Simulation summary

- Pt₅GaAs (P4/mmm), neutral Hᵢ center, 28-atom cell: HSE06 DOS within ~0.4 eV of EF 0.187 states/eV per atom
- Mg₄AuCu₂Ga (C2/m): SOGGA DOS within ~0.4 eV of EF 0.293 states/eV per atom
- Zr13Re2Te12 (I4), middle pair: r2SCAN DOS within ~0.4 eV of EF 0.528 states/eV per atom, energy change ΔE on forming the pair from isolated defects -0.105 eV
- WMoRh₂ (Pmm2), neutral Rh_{Mo} center, 32-atom cell: r2SCAN+rVV10+SOC DOS within ~0.4 eV of EF 0.687 states/eV per atom
- WMn₄Al (F4̄3m), Re_{Mn} center, 1 in 16: r2SCAN DOS within ~0.4 eV of EF 0.725 states/eV per atom, spin polarisation in the vicinity of the Fermi level 41.65 %, maximum local spin moment 1.674 μB
- La₈Ge₅Bi (I4̄), neutral V_{La} center (10-fold site), 28-atom cell: r2SCAN+SOC (remark: doubtful: the average over energy may be far from the value at the Fermi level itself, and can even change the other way) DOS within ~0.4 eV of EF 0.489 states/eV per atom
- Ti₂FeAl₃ (P6₃/mmc), Mn_{Fe} center, 16.7% Mn: r2SCAN DOS within ~0.4 eV of EF 0.794 states/eV per atom, spin polarisation in the vicinity of the Fermi level -1.19 %, net spin magnetisation per cell 20.58 μB, maximum local spin moment 2.854 μB
- IrAl₃ (P6₃/mmc), Pb_{Al} center (3-fold site), 16.7% Pb: vdW-DF-C09 DOS within ~0.4 eV of EF 0.304 states/eV per atom
- Sc₄PdAu₂Ga (R3̄m), neutral Pd_{Sc} center (14-fold site), 32-atom cell: r2SCAN DOS within ~0.4 eV of EF 0.589 states/eV per atom
- Mg6YTi (P4/mmm): PBEsol DOS within ~0.4 eV of EF 0.839 states/eV per atom, spin polarisation in the vicinity of the Fermi level 3.17 %, maximum local spin moment 1.265 μB
- Ta2MoAlN2 (P4/nmm), Ga substituting for Al, 1 in 8: r2SCAN DOS within ~0.4 eV of EF 0.291 states/eV per atom
- chromium monocarbide (Cmcm): PBEsol DOS within ~0.4 eV of EF 0.568 states/eV per atom
- Ba₂Al₄Si₃Ge (C222): r2SCAN-L DOS within ~0.4 eV of EF 0.322 states/eV per atom
- Mg₅Sc₄ (I4/mmm), neutral V_{Mg} center (next to 8 Mg and 4 Sc), 27-atom cell: r2SCAN (remark: doubtful: the average over energy may be far from the value at the Fermi level itself, and can even change the other way) DOS within ~0.4 eV of EF 0.891 states/eV per atom
- Hf₂TiInC (P2/m), Sc_{Hf} center, 1 in 12: mBEEF DOS within ~0.4 eV of EF 0.633 states/eV per atom
- FeCo7 (P-6m2): TM DOS within ~0.4 eV of EF 0.947 states/eV per atom, spin polarisation in the vicinity of the Fermi level -62.35 %, maximum local spin moment 2.491 μB
- CaAgGa3 (Fmm2): v2-sregTM DOS within ~0.4 eV of EF 0.338 states/eV per atom
- L12 TaIr₃, Mn_{Ta} center, 1 in 8: HISS DOS within ~0.4 eV of EF 0.245 states/eV per atom, spin polarisation in the vicinity of the Fermi level 12.88 %, net spin magnetisation per cell 4.607 μB, maximum local spin moment 4.405 μB
- La₂Ir₃CuAl₄ (C222), neutral Alᵢ center, 30-atom cell: OFR2 DOS within ~0.4 eV of EF 0.622 states/eV per atom
- Fe₆Co₃Pt₄Ni₃ (Cmmm): PBEsol DOS within ~0.4 eV of EF 0.934 states/eV per atom, spin polarisation in the vicinity of the Fermi level -33.63 %, maximum local spin moment 2.811 μB
- Pt6PdSn (P4/mmm), neutral Pt vacancy (next to 4 Pd and 8 Pt), 32-atom cell: HSE06 DOS within ~0.4 eV of EF 0.717 states/eV per atom
- MgPtPdAu (Pmmm), Pb_{Mg} center, 1 in 8: r2SCAN DOS within ~0.4 eV of EF 0.462 states/eV per atom
- ZrRhAs (P31m), neutral As_{Rh} center, 27-atom cell: PBEsol (remark: doubtful: the average over energy may be far from the value at the Fermi level itself, and can even change the other way) DOS within ~0.4 eV of EF 0.539 states/eV per atom
- CdSn₄Te₅ (I4/mmm), neutral V_{Te} center (next to 1 Cd and 5 Sn), 50-atom cell: HSE06 DOS within ~0.4 eV of EF 0.134 states/eV per atom